{"compound": "Mg5ZnO6 (magnesium zinc oxide)", "space_group": "P2/m", "system": "uniaxially strained by -1.2% along [001]", "method": "HSE06@PBE", "calculated bandgap [eV]": 5.3}
{"compound": "BaHfTi2O7 (barium hafnium titanium oxide)", "space_group": "Imma", "system": "at 8 GPa", "method": "optB88-vdW", "calculated bandgap [eV]": 2.7}
{"compound": "InSb3Se3Te3", "space_group": "R3m", "method": "rev-vdW-DF2", "calculated bandgap [eV]": 0.0}
{"compound": "ScAlO3", "space_group": "Cm", "method": "DFT-HSE06", "calculated bandgap [eV]": 4.9}
{"compound": "AgCuZn2 intermetallic", "space_group": "P4/mmm", "system": "+4.5% [110] uniaxial strain, lateral dimensions fixed", "method": "DFT-PBEsol", "calculated bandgap [eV]": 0.0}
{"compound": "HfZrO4", "space_group": "R-3m", "method": "vdW-DF", "calculated bandgap [eV]": 3.5}
{"compound": "ditantalum pentoxide", "space_group": "I4/mmm", "system": "at 5 GPa", "method": "HSE06@PBE", "calculated bandgap [eV]": 3.6, "measured": "Ta2O5 (phase not stated) at ambient pressure: band gap = 4.2 eV (300 K)"}
{"compound": "ordered Ta0.5Nb0.5Ru", "space_group": "I4/mmm", "system": "at 2.5 GPa", "method": "DFT-PBE", "calculated bandgap [eV]": 0.0}
{"compound": "Y2InGaO6", "space_group": "P-6m2", "system": "at 1.5 GPa", "method": "DFT-PBE", "calculated bandgap [eV]": 2.2}
{"compound": "o-B3Ni4", "system": "biaxial ε∥ = +0.8%, (010) plane", "method": "DFT-PBEsol", "calculated bandgap [eV]": 0.0}
{"compound": "MnCoNi", "space_group": "P3m1", "system": "+1.5% biaxial strain in the (0001) plane", "method": "DFT-PBEsol", "calculated bandgap [eV]": 0.0}
{"compound": "gallium monotelluride", "space_group": "P63/mmc", "system": "keeping the GaSe lattice", "method": "r2SCAN+rVV10", "calculated bandgap [eV]": 0.0, "measured": "unstrained GaTe (monoclinic, C2/m): band gap = 1.7 eV"}
{"compound": "TiW2NbC4", "space_group": "Pmm2", "system": "at 10 GPa", "method": "DFT-PBEsol", "calculated bandgap [eV]": 0.0}
{"compound": "BaPbO2 (barium lead oxide)", "space_group": "Pma2", "system": "uniaxially strained by +1% along [100]", "method": "HSE06@PBE", "calculated bandgap [eV]": 2.5}
{"compound": "Ge2Pd6Si", "space_group": "P-6", "system": "biaxial ε∥ = +0.5%, (0001) plane", "method": "DFT-r2SCAN", "calculated bandgap [eV]": 0.0}
{"compound": "YScAlN3 (yttrium scandium aluminum nitride)", "space_group": "P3m1", "method": "r2SCAN0", "calculated bandgap [eV]": 2.3}